Simulation summary

[r2SCAN on HSE06 geometries] alpha-Al2O3 (R-3c), Mg-on-Al substitution complexed with a H interstitial defect, charge +2, spin 1, about C1 symmetry, nucleus: O with 3 Al at 1.88 to 2.00 Å, 2.72 Å from the atom with the most spin: electric quadrupole interaction constant eQV_zz/h of O-17 = -10.7 MHz, integrated spin magnetization in the atom's Voronoi volume = 0.691 electrons
[transition-state theory on ωB97M-V//r2SCAN+rVV10] H-passivated Si(100)-2×1 with each dimer atom bonded to one H, PH3 adsorbed, 10 Pa gas pressure, 1.18 nm² cell (remark: not checked against measurements): log10(equilibrium coverage) of the molecularly adsorbed species at 250 °C, as a fraction of sites and with reactions neglected = -8.1
[HSE06 ΔSCF on r2SCAN+rVV10 geometries] bare a-InGaZnO4, C atom (in CH3; bonded to 3 H, and to In of the surface) of reacted ZnMe2 (split into CH3Zn (on O) and CH3 (on In)), adsorbate coverage of 0.86 per nm² (remark: not checked against measurements; one small patch, and a learned potential made the glass; other products may be lower): core-level C 1s binding-energy shift (relative to C bonded to 3 H and Zn in gaseous ZnMe2) = 0.14 eV
[rev-vdW-DF2//r2SCAN+rVV10] clean ruthenium (0001) surface, reaction Ru(dmpd)2 → C14H21Ru* + H* (by C-H scission; Ru(dmpd)2 = bis(2,4-dimethylpentadienyl)ruthenium) at a full inhibitor layer of acetic acid (bound by AcOH → C2H3O2* + ½ H2; 7.6 per nm²), cell footprint 1.57 nm² (remark: not checked against measurements; from a constrained structure, not a true saddle; the inhibitors move aside, over an unknown barrier): apparent barrier (transition state vs. separated reactants) = 4.35 eV, activation barrier from the adsorbed state = 4.79 eV, TS energy on the inhibited surface relative to that on the uninhibited surface, each at its best site = 7.30 eV
[B2GP-PLYP-D3(BJ)//ωB97X-D3(BJ)] gas-phase dissociative electron attachment e⁻ + IrCp(cod) → IrCp⁻ + cod, cod: 1,5-cyclooctadiene (remark: not checked against measurements): 0 K thermochemical limit for the reaction = 4.52 eV
[optB88-vdW//rev-vdW-DF2] flake-C13 adsorbed on Ir(111), flake-C13: three fused rings of six bare carbon atoms, around one that they share (remark: the same calculation in rev-vdW-DF2 missed its lab check): ΔEf [CH4(g)/H2(g) reference] = 21.36 eV
[DFT (r2SCAN)] In-Zn-O in the amorphous phase (In:Zn at. ratio 1:3), In atom (bonded to 5 O; 2.50 Å from the defect) at an O vacancy holding two H (charge +2; as one H on metal and a hydroxyl; the missing O was bonded to 1 In and 3 Zn; nearest metals Zn at 1.9 Å, Zn at 1.9 Å, In at 2.4 Å, Zn at 2.5 Å and Zn at 3.0 Å) (remark: such values missed their lab check, which had only other elements; a learned potential made the glass): ¹¹⁵In quadrupolar coupling constant C_Q = 258 MHz, ηQ = 0.19
[TASK] an O vacancy with added 2 H near the interface of amorphous Al2O3 on amorphous InGaZn4O7, 6.4 Å into the amorphous InGaZn4O7 from interface 1 (remark: one site in one model; a metastable level in HSE06; the same calculation in HSE06 missed its lab check): +1/0 trap level above the valence band edge of amorphous InGaZn4O7 = 1.18 eV
[ωB97X-D3(BJ)] gaseous NiH2, name: nickel dihydride (remark: a ground state's spin is unsure): energy of zero-point vibrations = 0.264 eV
[DFT (PBEsol)] Ni2Al3 (P-3m1), atomic site-swapping disorder, chemical long-range order 0.00 on a scale from 0 for random to 1 for ordered (remark: the lattice partly rebuilt itself on relaxing; a cell changed shape, which a film might not allow): typical spacing from one nickel atom to the closest other nickel atom = 2.49 Å, typical nearest-neighbor distance from Ni to Al = 2.36 Å, typical spacing from one aluminum atom to the closest other aluminum atom = 2.65 Å
[transition-state theory on optB88-vdW//r2SCAN+rVV10] amorphous Si3N4, surface groups: 4.3 NH2/nm² + 4.3 NH/nm², bis(cyclopentadienyl)ruthenium adsorbed, cell footprint 1.16 nm² (remark: not checked against measurements; one patch of a glass that a learned potential made; the slab has a lower form): Arrhenius Ea for molecular desorption at 250 °C = 0.78 eV, log10 of the rate coefficient for molecular desorption in s⁻¹ at 150 °C = 7.2, log10 of the rate coefficient for molecular desorption in s⁻¹ at 250 °C = 9.0, log10 of the rate coefficient for molecular desorption in s⁻¹ at 350 °C = 10.2, log10 of the rate coefficient for molecular desorption in s⁻¹ at 450 °C = 11.0
[ωB97M-V//r2SCAN+rVV10] amorphous SiO2 film surface with an areal OH density of 4.1/nm², reaction O-H* + Hf(NMe2)4 → O-Hf(NMe2)3* + HNMe2 (Hf(NMe2)4 = tetrakis(dimethylamido)hafnium) at a full inhibitor layer of acetic acid (bound by AcOH + OH* → C2H3O2* + H2O; 3.4 per nm²), less one molecule per cell,, cell footprint 1.45 nm² (remark: not checked against measurements; from a constrained structure, not a true saddle; one patch of a glass that a learned potential made; the slab has a lower form): apparent barrier (transition state vs. separated reactants) = -0.86 eV, activation barrier from the adsorbed state = 0.21 eV